Compound; Functional; Conduction offset (film less substrate) [eV]
RbMnF₃(100) (Pm-3m) on PbF₄(001) (I4/mmm); r2SCAN+rVV10 with HSE06 band edges; 3.49